Calculations on cleavage fracture on a (111) plane decorated with Nb_Rh substitutional defects in Rh (Fm-3m, No. 225) (4.0 Nb atoms/nm² (1 per 4 primitive surface cells), charge-neutral supercell, cleaved between atomic layers 2.19 Å apart, Nb on the relaxed cleavage surface) with r2SCAN (remark: r2SCAN probably overstates the clean faces' magnetism) yield a Bader charge on Nb of 1.35 e, a nearest Nb–Rh separation of 2.646 angstrom and a vertical position of Nb with respect to the outermost host atom (positive outward) of -0.01 angstrom.
Calculations on gaseous AlCl2(NCO) (name: dichloro(isocyanato)aluminium) with binary-encounter-Bethe (BEB) theory on G0W0 levels//ωB97X-D3(BJ) (remark: not checked against measurements) yield an electron impact energy at maximum σ<sub>ion</sub> of 76 eV.